Co6TiSiGe5 [P6mm], at 5 GPa / DFT (PBEsol) / volume 12.1 Å³ per atom
tetragonal B$_{4}$Co$_{4}$Gd [P4$_{2}$/nmc], +1.2% [110] uniaxial strain / DFT (PBE) / density of states within about 0.4 eV of the Fermi level 0.629 states/eV per atom / spin polarisation near the Fermi level -0.65 % / largest spin moment on one atom 6.764 μB / energy relative to the unstrained cell 1.546 meV/atom / uniaxial stress, positive in tension 4.146 GPa